Computed values

1. reactant complex of the gas-phase protolysis NbH3Cp2 + HCl → NbH3CpCl + CpH, singlet: PW6B95-D3(BJ)//ωB97X-D3(BJ) (remark: not checked against measurements) ΔH_298 with respect to the isolated reactants -29.1 kJ mol⁻¹
2. interstitial H near the interfaces of the HfO2/SiO2 stack on Si(110), 1.2 Å into the Si from interface 1, the upper (110) face of Si against SiO2, bonded to 1 O at charge +1, bonded to 1 Si at charge -1: HISS (remark: one site in one model; a metastable level in HSE06; its depth differs with its charge; the same calculation in HSE06 missed its lab check) trap energy ET − EV for the +1/0 transition, referenced to the Si valence band 1.17 eV, trap energy ET − EV for the 0/-1 transition, referenced to the Si valence band 1.31 eV
3. wurtzite GaN (P63mc), In on Ga's site next to Mn on Ga's site, charge -1, spin 5/2, about Cs symmetry, nucleus: Ga with 4 N at 1.90 to 1.96 Å, 3.18 Å from the atom with the most spin, mean of 2 alike: DD-PBE0 on HSE06 geometries CQ(⁶⁹Ga) -13.0 MHz, net spin within the atom's Voronoi cell 0.011 electrons
4. otherwise H-covered Si(001)-2×1 with rebonded SB steps, reaction SiH2Cl2(g) → SiH2Cl* + Cl* (dissociative adsorption) at two neighbouring rebonded atoms at a step's foot (bare Si and bare Si), 4.73 nm² cell: transition-state theory on RPBE//r²SCAN+rVV10 (remark: r2SCAN+rVV10 missed its lab check on barriers; a lower path may exist) log10(rate/s⁻¹) per free site from the gas at 1 Torr, 400 °C -0.8, log10(rate/s⁻¹) per free site from the gas at 1 Torr, 600 °C -0.3, log10(rate/s⁻¹) per free site from the gas at 1 Torr, 800 °C 0.1, log10(rate/s⁻¹) per free site from the gas at 1 Torr, 1000 °C 0.5